Simulation summary

[revTPSS] orthorhombic AsNiZn in No. 31 (remark: doubtful: it includes the strain energy of another functional's geometry): total energy with respect to the F-43m structure = 37.11 meV per atom